compound, case, theory, remark, segregation energy from a substitutional site in bulk MoSi2 (negative if bound) [eV]
As substituted for Si at the (211) twin boundary of C11b-type MoSi₂, "solute replacing Si at 2.5 Å from the GB plane, coverage of 1 atom per 0.85 nm²", DFT (r2SCAN), not checked against measurements, -0.17
Al substituting for Si at the coincidence interface of tetragonal MoSi2(110) with Ti-terminated TiN(111), "substituting on the most compressed Si site, one solute atom per 0.71 nm², matched at 4:9 surface cells, rotated by 0.1°, TiN strained by 0.9% and 0.6%", DFT (r2SCAN), "not checked against measurements; an idealized interface, with no sites tried inside the TiN", 0.32